Computed values

HfPd6In (P4/mmm, tetragonal) | PET-OMat-S (machine-learned potential) | elastic constant C44 82.32 GPa | Poisson's ratio (Hill average) 0.320 | longitudinal speed of sound in a polycrystal 4.483 km/s | transverse speed of sound in a polycrystal 2.306 km/s | elastic Debye temperature 303.3 K
Y2CdCu (P4/mmm) | PET-MAD-S 1.6 (machine-learned potential) | elastic constant C44 42.35 GPa | Poisson's ratio (Hill average) 0.263 | longitudinal speed of sound in a polycrystal 4.170 km/s | transverse speed of sound in a polycrystal 2.364 km/s | elastic Debye temperature 273.4 K